{"formula": "clean NiAl(110)", "case": "surface Ni atom (bonded to 6 Al and 4 Ni, and to Si of the adsorbate; 0.1 Å below the adsorbate-free surface's top heavy atom) beside reacted SiMe2Cl2 (split into C2H6ClSi (on Al and Ni) and Cl (on Al and Ni)), coverage 1.08 per nm²", "xc": "r2SCAN on r2SCAN+rVV10 geometries", "remark": "other products may be lower", "initial-state Bader charge of Ni (no core hole) [e]": -1.91, "Bader charge of Ni with the core hole (hole charge included) [e]": -1.12}
{"formula": "clean (010)-oriented NiSi surface (Pnma convention, b shorter than a and c)", "case": "surface Ni atom (bonded to 4 Si, and to I of the adsorbate; 0.1 Å above the adsorbate-free surface's top heavy atom) beside reacted SiH2I2 (split into SiH2 (on Ni and Si), I (on Ni) and I (on Si)), coverage 0.89 per nm²", "xc": "r2SCAN on r2SCAN+rVV10 geometries", "remark": "the thin slab distorts; the surface is metastable, as it has a lower form; other products may be lower", "initial-state Bader charge of Ni (no core hole) [e]": -0.41, "Bader charge of Ni with the core hole (hole charge included) [e]": -0.05}
{"formula": "TiN", "sg": "Fm-3m", "case": "Ni migration by the interstitial mechanism", "xc": "DFT-r2SCAN", "QTAIM (Bader) net atomic charge of Ni at the saddle point [e]": 0.13, "magnetic moment of Ni at the transition state [μB]": 0.0, "V_rel (saddle point) [Å³]": 17.2, "shortest Ni–N separation in the transition-state geometry [Å]": 1.77, "shortest Ni–Ti separation in the transition-state geometry [Å]": 2.03}
{"formula": "one Ni atom on suspended graphene with a H-saturated double vacancy, each of its 4 edge atoms bearing one H", "case": "where it lands", "xc": "r2SCAN+rVV10", "Bader charge of Ni [e]": 0.49, "Hirshfeld moment on Ni [μB]": 0.00, "total magnetization [μB]": 0, "shortest Ni-C distance [Å]": 1.97}
{"formula": "one Ni atom on free-standing monolayer 1H-MoSe2 with one Se vacancy in the upper face", "case": "where it lands from below", "xc": "r2SCAN+rVV10", "Bader charge of Ni [e]": 0.26, "Hirshfeld moment on Ni [μB]": 0.00, "total magnetization [μB]": 0, "shortest Ni-Se distance [Å]": 2.20, "shortest Ni-Mo distance [Å]": 2.55}